interstitial H near the HfO2/GaAs(110) interface, 0.0 Å into the GaAs from interface 2, the lower (110) face of GaAs against HfO2, bonded to 1 H at charge +1, bonded to 1 Hf at charge -1
functional: HISS
remark: one site in one model; shallow levels aren't counted; the defect moves or rebonds away from this site
stable charge state at the VBM of GaAs: 1 e
thermodynamically stable charge state at EF = E_CBM in GaAs: -1 e

As vacancy close to the interface between Al2O3 and the As-terminated GaAs(001) surface, 0.7 Å inside the GaAs from interface 1, where its top As-terminated (001) surface meets Al2O3
functional: HISS
remark: one site in one model; shallow levels aren't counted; includes a wider rearrangement of the stack; the defect moves or rebonds away from this site
stable charge state at the VBM of GaAs: 1 e
thermodynamically stable charge state at EF = E_CBM in GaAs: -1 e